DFT results

Zn(C2H5)2 on C2H5-precovered Ru(0001) (4.9 C2H5/nm²), lateral cell area: 1.02 nm²
functional: optB88-vdW//rev-vdW-DF2
remark: the same calculation in rev-vdW-DF2 missed its lab check on clean surfaces; an adsorbed state may be short-lived; the layer has a lower arrangement that the search missed; the search may have missed a lower arrangement of the layer
chemisorption or physisorption energy (negative if bound): -1.11 eV

Si2H6 adsorbed on Si-terminated NbSi2(10-12) precovered with 13.7 Si per nm², 1.53 nm² cell
functional: RPBE//rev-vdW-DF2
remark: the same calculation in rev-vdW-DF2 missed its lab check on clean surfaces; the layer has a lower arrangement that the search missed
chemisorption or physisorption energy (negative if bound): 0.28 eV

atomic N adsorbed on amorphous Si3N4 with 4.3 F and 4.3 NH per nm², coverage of 0.86 nm⁻²
functional: RPBE-D3//r2SCAN+rVV10
remark: not checked against measurements; one small patch, and a learned potential made the glass; the surface is metastable, as it has a lower form; a bond of the surface opens
E_slab+ads − E_slab − E_ads,free: -2.94 eV
adsorption energy relative to ½ N2: 2.12 eV

CoH(PF3)4 adsorbed on the mixed cobalt/silicon-terminated (100) face of CoSi already covered with 10.2 hydrogen atoms per square nanometer, lateral cell area: 1.56 nm²
functional: optB88-vdW//rev-vdW-DF2
remark: the same calculation in rev-vdW-DF2 missed its lab check on clean surfaces
chemisorption or physisorption energy (negative if bound): -0.80 eV
weakening of adsorption relative to the clean surface (positive if weaker): 0.15 eV

Al(CH3)2Cl adsorbed on Al/Ni-terminated NiAl(110) precovered with 1.2 iPr-amd per nm², 1.64 nm² cell, iPr-amd: N,N'-diisopropylacetamidinate
functional: optB88-vdW//rev-vdW-DF2
remark: the same calculation in rev-vdW-DF2 missed its lab check on clean surfaces
chemisorption or physisorption energy (negative if bound): -0.95 eV

AlH3(N(CH3)3) adsorbed on Mo(110) precovered with 10.7 O per nm², lateral cell area: 1.12 nm²
functional: r2SCAN+rVV10//rev-vdW-DF2
remark: the same calculation in rev-vdW-DF2 missed its lab check on clean surfaces; the layer rearranges into a higher form than its reference, and a lower one may exist; an adsorbed state may be short-lived; it may split as it lands; the layer has a lower arrangement that the search missed
chemisorption or physisorption energy (negative if bound): -2.98 eV
weakening of adsorption relative to the clean surface (positive if weaker): 0.97 eV

GaEt3 adsorbed on bare MgO(100), 0.71 intact molecules per nm²
functional: ωB97M-V//r2SCAN+rVV10
remark: not checked against measurements
E_slab+ads − E_slab − E_ads,free: -1.48 eV

Zn(C2H5)2 adsorbed on Rh(111) precovered with 5.0 C2H5 per nm², 1.01 nm² cell
functional: optB88-vdW//rev-vdW-DF2
remark: the same calculation in rev-vdW-DF2 missed its lab check on clean surfaces; an adsorbed state may be short-lived; only a state on top of the layer, and a chemisorbed one may have been missed
chemisorption or physisorption energy (negative if bound): -0.73 eV

CH4 adsorbed on Si-terminated IrSi(011) (axes b < a < c) precovered with 8.9 CH3 per nm², lateral cell area: 1.57 nm²
functional: optB88-vdW//rev-vdW-DF2
remark: the same calculation in rev-vdW-DF2 missed its lab check on clean surfaces; the layer rearranges into a lower form than its reference
chemisorption or physisorption energy (negative if bound): -0.18 eV
weakening of adsorption relative to the clean surface (positive if weaker): 0.01 eV

pyridine adsorbed on Ge(111), with one Cl on each top Ge atom, 0.80 intact molecules per nm²
functional: HSE06-D3//r2SCAN+rVV10
remark: not checked against measurements
E_slab+ads − E_slab − E_ads,free: -0.34 eV

pyridine adsorbed on fluorinated wurtzite ZnO(0001), with 5.6 bridging F per nm², coverage 0.92 per nm², intact
functional: rev-vdW-DF2//r2SCAN+rVV10
remark: not checked against measurements; the slab has an unscreened polarization field; a bond of the surface opens
E_slab+ads − E_slab − E_ads,free: -1.36 eV

C6H6* on Pt(111)
functional: optB88-vdW//rev-vdW-DF2
remark: the same calculation in rev-vdW-DF2 missed its lab check
chemisorption or physisorption energy (negative if bound): -1.83 eV
formation energy referenced to gas-phase CH4 and H2: 4.45 eV

CH3CHCH2 on CO-precovered Ir(211) (7.3 CO/nm²), lateral cell area: 1.09 nm²
functional: r2SCAN+rVV10//rev-vdW-DF2
remark: the same calculation in rev-vdW-DF2 missed its lab check on clean surfaces; the layer rearranges into a higher form than its reference, and a lower one may exist; the layer has a lower arrangement that the search missed
chemisorption or physisorption energy (negative if bound): -1.73 eV
weakening of adsorption relative to the clean surface (positive if weaker): 0.55 eV

PDMAT/bare Cu(100), 0.99 intact molecules per nm²
functional: r2SCAN+rVV10
remark: this method missed its lab check
E_slab+ads − E_slab − E_ads,free: -1.36 eV

atomic Cl adsorbed on Ru/Si-terminated CsCl-type RuSi(110) precovered with 2.1 tmm per nm², 0.97 nm² cell, tmm: trimethylenemethane
functional: optB88-vdW//rev-vdW-DF2
remark: the same calculation in rev-vdW-DF2 missed its lab check on clean surfaces
chemisorption or physisorption energy (negative if bound): -3.30 eV
weakening of adsorption relative to the clean surface (positive if weaker): -0.31 eV

H2* on Si-terminated tetragonal WSi2(112) precovered with 14.5 Si*/nm², lateral cell area: 1.24 nm²
functional: r2SCAN+rVV10//rev-vdW-DF2
remark: the same calculation in rev-vdW-DF2 missed its lab check on clean surfaces; the surface itself rearranges; the layer rearranges into a lower form than its reference; an adsorbed state may be short-lived; the search may have missed a lower arrangement of the layer
chemisorption or physisorption energy (negative if bound): -0.27 eV
weakening of adsorption relative to the clean surface (positive if weaker): -0.22 eV

HCl adsorbed on the mixed nickel/silicon-terminated (111) face of NiSi already covered with 2.6 hydrogen atoms per square nanometer, lateral cell area: 1.16 nm²
functional: RPBE//rev-vdW-DF2
remark: the same calculation in rev-vdW-DF2 missed its lab check on clean surfaces
chemisorption or physisorption energy (negative if bound): 0.04 eV
weakening of adsorption relative to the clean surface (positive if weaker): 0.00 eV

atomic N adsorbed on fluorinated monoclinic ZrO2(001), with 7.5 bridging F per nm², coverage 0.93 per nm²
functional: HSE06-D3//r2SCAN+rVV10
remark: not checked against measurements; a bond of the surface opens
E_slab+ads − E_slab − E_ads,free: -1.70 eV
adsorption energy relative to ½ N2: 3.20 eV

HCOOH/fluorinated rutile-TiO2(110) (F_t 5.2 nm⁻², F_br 5.2 nm⁻²), 0.87 intact molecules per nm²
functional: ωB97M-V//r2SCAN+rVV10
remark: not checked against measurements; depends on the slab's thickness; the surface is metastable, as it has a lower form
E_slab+ads − E_slab − E_ads,free: -0.32 eV

Ta(NtBu)(NEt2)3 adsorbed on bare Si0.5Ge0.5(100), with buckled dimers (p(2×2)), 0.41 intact molecules per nm²
functional: r2SCAN+rVV10
remark: this method missed its lab check; partly dissociated, with a bond stretched by over 18%; one random arrangement of the alloy
E_slab+ads − E_slab − E_ads,free: -2.69 eV

AsH3* on bixbyite In2O3(111) fluorinated with 3.4 bridging F per nm², 0.56 intact molecules per nm²
functional: ωB97M-V//r2SCAN+rVV10
remark: not checked against measurements
E_slab+ads − E_slab − E_ads,free: -0.70 eV

Co(CO)4 on Al/Co-terminated CoAl(110) with 4.4 preadsorbed CO per nm², lateral cell area: 0.91 nm²
functional: RPBE//rev-vdW-DF2
remark: the same calculation in rev-vdW-DF2 missed its lab check on clean surfaces; an adsorbed state may be short-lived; it may split as it lands
chemisorption or physisorption energy (negative if bound): -1.53 eV
weakening of adsorption relative to the clean surface (positive if weaker): 0.88 eV

AlI3 adsorbed on Al-terminated θ-CuAl2(001) precovered with 2.2 acac per nm², 1.83 nm² cell, acac: acetylacetonate
functional: optB88-vdW//rev-vdW-DF2
remark: the same calculation in rev-vdW-DF2 missed its lab check on clean surfaces; the layer rearranges into a higher form than its reference, and a lower one may exist; the layer has a lower arrangement that the search missed
chemisorption or physisorption energy (negative if bound): -1.55 eV

HBr on the α-cristobalite SiO2(101) facet with 4.9 OCH3 moieties per nm², 0.61 intact molecules per nm²
functional: rev-vdW-DF2//r2SCAN+rVV10
remark: not checked against measurements; distant slab atoms move, so it may depend on the cell's size; at best metastable, as a reacted form is lower in r2SCAN+rVV10
E_slab+ads − E_slab − E_ads,free: -0.31 eV

SiH2I2 adsorbed on Si-terminated NiSi2(111) precovered with 15.6 Ni per nm², lateral cell area: 1.15 nm²
functional: optB88-vdW//rev-vdW-DF2
remark: the same calculation in rev-vdW-DF2 missed its lab check on clean surfaces; an adsorbed state may be short-lived; it may split as it lands
chemisorption or physisorption energy (negative if bound): -2.40 eV

MeOH adsorbed on AlN(10-10), with one OH on each top Al and one H on each top N, 1.08 intact molecules per nm²
functional: HSE06-D3//r2SCAN+rVV10
remark: not checked against measurements; the surface is metastable, as it has a lower form
E_slab+ads − E_slab − E_ads,free: -0.67 eV

C6H6 adsorbate on a Si/Ti-terminated (131) slab of C54-type TiSi2 (bulk axes a < b < c)
functional: optB88-vdW//rev-vdW-DF2
remark: the same calculation in rev-vdW-DF2 missed its lab check
chemisorption or physisorption energy (negative if bound): -1.42 eV
formation energy referenced to gas-phase CH4 and H2: 4.86 eV

AlCl2F on Al-terminated Ni2Al3(10-11)
functional: optB88-vdW//rev-vdW-DF2
remark: the same calculation in rev-vdW-DF2 missed its lab check
chemisorption or physisorption energy (negative if bound): -2.67 eV
ΔE_form (ref. Al(s), HCl(g), HF(g), H2(g)): -6.22 eV

trisilylamine adsorbed on bare Al(111), coverage 0.91 per nm², intact
functional: vdW-DF2
remark: the same calculation in r2SCAN+rVV10 missed its lab check
E_slab+ads − E_slab − E_ads,free: -0.47 eV

W(CO)6 on the clean rutile SnO2(110) surface, 0.78 intact molecules per nm²
functional: ωB97M-V//r2SCAN+rVV10
remark: not checked against measurements; depends on the slab's thickness
E_slab+ads − E_slab − E_ads,free: -1.27 eV

(benzene)(1,3-cyclohexadiene)ruthenium adsorbed on bare monoclinic WO3(001), 0.92 intact molecules per nm²
functional: rev-vdW-DF2//r2SCAN+rVV10
remark: not checked against measurements; the gap nearly closes, so it's sensitive to the cell and method
E_slab+ads − E_slab − E_ads,free: -1.23 eV

HCOOH on unpassivated InP(110), 0.68 intact molecules per nm²
functional: RPBE-D3//r2SCAN+rVV10
remark: the same calculation in r2SCAN+rVV10 missed its lab check
E_slab+ads − E_slab − E_ads,free: -0.66 eV